r²SCAN predicts that Ga4In3MgSr2 [P-4m2, tetragonal] has a R(450 nm) of 59 %, a R(550 nm) of 59 %, a R(633 nm) of 58 % and a R(650 nm) of 56 %.